DFT results

Sn_Cr in thallium chromium lead oxide (Tl2Cr2PbO8) (R-3m) (on 1 of 4 sublattice sites) was studied in PBEsol+U, where its computed maximum gap around the Fermi energy equals 1.054 eV and its computed energy separation between the highest filled and lowest empty states equals 1.054 eV.
Cr3MoC2 (Fmm2) was studied in PBEsol, where its DOS near E_F (about ±0.4 eV) equals 0.849 states/eV per atom and its energy of mixing ΔE_mix (reference states: Cr2C and Mo2C, both in space group I4/mcm) equals 59.16 meV atom⁻¹.
Within r2SCAN, As10 Au3 Ba6 Cu9 Zn2 (P1) (middle pair) is found to have a DOS near E_F (about ±0.4 eV) of 0.262 states/eV per atom.
Within SG4, Ba_La in lanthanum aluminum oxide (LaAlO3) (I4/mcm) (with 12.5% barium) is found to have a computed maximum gap around the Fermi energy of 3.645 eV and a computed energy separation between the highest filled and lowest empty states of 0.000 eV. Experiment gives undoped LaAlO3 (amorphous) a band gap of 5.6 eV.
Within r2SCAN, N_O (site 2 of 8) in Ge1 O8 Si2 Sn1 (Pm) (with 12.5% nitrogen) is found to have a unit cell dimension a of 4.399 Å, a cell parameter along the b axis of 2.884 Å, a c of 8.876 Å, an average nearest-neighbor distance at the 3-coordinate dopant site of 1.860 Å and a change in cell volume per atom of 1.901 %.
Within PBEsol, MgYAuAg (F-43m) is found to have a V/N of 20.2 Å^3/atom.
Within HSE06, silver zinc tin sulfide (Ag2ZnSnS4) (I-42m) is found to have a V/N of 23.2 Å^3/atom.
The (100) facet of AgCu intermetallic (P4/nmm) (8.5 Å thick film) was studied in PET-OMAD-S (machine-learned potential), where its surface energy σ equals 1.46 J/m2.